Calculations on the Mg-Mn-Ga compound Mg2MnGa3 in Cmcm, orthorhombic with r2SCAN meta-GGA yield a net magnetic moment μ of 0.00 μ_B/atom.
With HSE06 hybrid DFT, we obtain for KMnCrSe2 in I-4m2 a net magnetic moment μ of 0.00 μ_B/atom.
With r2SCAN meta-GGA, we obtain for manganese iridium nitride (Mn6Ir2N) in P4/mmm, tetragonal (remark: the magnetic order is undecided) a net magnetic moment μ of 0.00 μ_B/atom.
With r2SCAN meta-GGA, we obtain for the Mn-Co-Ni compound Mn2CoNi2 in I4/mmm, tetragonal a net magnetic moment μ of 2.02 μ_B/atom.
Calculations on sodium nickel oxide (Na5NiO4) in Pmmn, orthorhombic with r2SCAN meta-GGA yield a net magnetic moment μ of 0.00 μ_B/atom.
With r2SCAN meta-GGA, we obtain for Mg3Sn2P4Te in P1, triclinic a net magnetic moment μ of 0.00 μ_B/atom.
Calculations on the Ca-Ag-Ga compound Ca2AgGa in Fm-3m, cubic with r2SCAN meta-GGA yield a net magnetic moment μ of 0.00 μ_B/atom.
Calculations on ordered Ga0.5Al0.5N in P3m1, trigonal with r²SCAN+rVV10 yield a net magnetic moment μ of 0.00 μ_B/atom.
With r²SCAN+rVV10, we obtain for ordered CaSe0.5S0.5 in R-3m, rhombohedral a net magnetic moment μ of 0.00 μ_B/atom.
With DFT (PBE), we obtain for the La-Pt compound La3Pt2 in P4/mbm, tetragonal a net magnetic moment μ of 0.00 μ_B/atom.
With r2SCAN meta-GGA, we obtain for the Ti-Nb compound TiNb in Cmmm, orthorhombic a net magnetic moment μ of 0.57 μ_B/atom.
Calculations on the Pd-Bi compound Pd3Bi2 in Pmmn, orthorhombic with r2SCAN meta-GGA yield a net magnetic moment μ of 0.00 μ_B/atom.